DFT results

r²SCAN gives NiPt₆Al₂ (Fmmm) a highest magnetic moment on any atom of 0.72 Bohr magnetons, a magnetisation μ_0M of 0.00 T, a spin polarization ratio at the Fermi energy (absolute value) of 0.00 % and an energy of the lowest non-ferromagnetic order relative to the ferromagnetic state of -18 meV per magnetic atom.

r²SCAN+U predicts that Cu₅NiMn₆O₁₆ (C222₁) has a highest magnetic moment on any atom of 3.01 Bohr magnetons, a magnetisation μ_0M of 0.61 T, a spin polarization ratio at the Fermi energy (absolute value) of 100 % and an energy of the lowest non-ferromagnetic order relative to the ferromagnetic state of -10 meV per magnetic atom.